{"formula": "TaSn", "sg": "Pmmm, orthorhombic", "xc": "DFT-r2SCAN", "E_form [eV per atom]": 0.10}